formula; symmetry; functional; volume [Å^3/atom]
intermetallic Zn₁₅Al; P6̄m2; r2SCAN+rVV10; 14.4
Sr2Si3O8; P21/c; r2SCAN; 14.4
MgIn₂Te₃ (magnesium indium telluride); R3m; r2SCAN+rVV10; 31.9
As3 Ca1 Cs3 Mg1 Zn1; Aem2; HSE06+D3; 29.6
intermetallic NiCu₄Zn; C2; r2SCAN; 11.5
Ge2 P1 S1 Zr2; P4/nmm; r2SCAN; 17.9
MoGaSi (molybdenum gallium silicide); Fdd2; r2SCAN; 14.3
As1 Ge1 K1 La4 O5 Zn2; P2₁/m; r2SCAN; 19.6
NiMo₁₇S₃₆ (nickel molybdenum sulfide); Amm2; HSE06+D3; 16.6
Tl₄In₃AlS₈ (thallium indium aluminum sulfide); P4/nbm; r2SCAN+rVV10; 24.8
Hf3SiO8; I-42m; r2SCAN+rVV10; 10.5
Hf3Ti3N5; C2/m; r2SCAN; 11.6